| formula | symmetry | system | theory | density of states within about 0.4 eV of the Fermi level [states/eV per atom] |
|---|---|---|---|---|
| V2WMoSi8 | P2/m | gallium substitutional on silicon (next to 1 Mo, 5 Si, 2 V and 2 W), 1 of 16 replaced | r²SCAN | 0.342 |
| Pt5In | P-62m | zinc substitutional on platinum (next to 2 In and 10 Pt), 1 of 30 replaced | r²SCAN | 0.860 |
| LaZnHfAs3 | P21/m | neutral zinc self-interstitial, 24-atom supercell | r²SCAN | 0.218 |
| SrMgAu2Ge2 | C2/m | Cu substituting for Au, 1 in 8 | HSE06 | 0.331 |